Ca2ZnO3 (space group P-3m1, no. 164)
functional: MACE-MPA-0 (machine-learned potential)
volume per atom: 12.7 Å³/atom